Compound, Symmetry, Method, Mean atomic volume [Å³ per atom]
AlGa2InP4, I-42m, r2SCAN+SOC, 22